Computed values

NaSbN₂ (I4̄2d, #122) was studied in r2SCAN, where its volume per atom equals 15 Å³/atom.